With OFR2, we obtain for Au2AgSn4 in R-3m a density of states within about 0.2 eV of the Fermi energy of 0.397 states/eV per atom.